DFT results

DFT (r2SCAN) run on cubic YbPb3 (Pm-3m) finished: G-modulus = 19.8 GPa, modulus of elasticity = 52.1 GPa, Poisson's ratio = 0.32, mass density = 11.4 g/cm³, bulk modulus = 47.0 GPa, universal anisotropic index = 0.09
DFT (r2SCAN) run on Li4Hg (I4/m) finished: enthalpy of formation = -0.2 eV per atom